DFT results

compound & functional & remark & result \\
\hline
Sn on B's site beside O on N's site in free-standing monolayer h-BN & HSE06 & depends on the cell's size; a lower bound, as the guest's own compounds aren't counted; not checked against measurements & formation energy when neutral (B-rich, with Sn from α-Sn and O from O2 gas) -0.28 eV; formation energy when neutral (N-rich, with Sn from α-Sn and O from O2 gas) -0.28 eV \\
Zr substitutional at the S site of freestanding single-layer 2H-WS2 & rev-vdW-DF2 & not checked against measurements & formation energy when neutral (from hcp Zr and α-S) 2.79 eV \\